First-principles data

Compound & Method & Reactant Mo-H distance to the leaving group [Å] & Total WMBO to the leaving ligand & Relaxed bond force constant k_relaxed for the bond that dissociates [N/m] & Atoms-in-molecules (AIM) charge on the leaving ligand in the reactant [e] & non-ZPE-corrected dissociation energy to fragments in their unrelaxed geometries [kJ mol⁻¹] \\
\hline
the gas-phase reaction Mo(iPrCp)2H2 → Mo(iPrCp)2H + H & PBE0-D3(BJ) & 1.675 & 0.76 & 213 & -0.26 & 297 \\